* MnGaGe in P4/nmm, #129: DFT-r2SCAN mean Bader charge (Mn) 0.45 e, mean Bader charge (Ga) 0.13 e, mean Bader charge (Ge) -0.58 e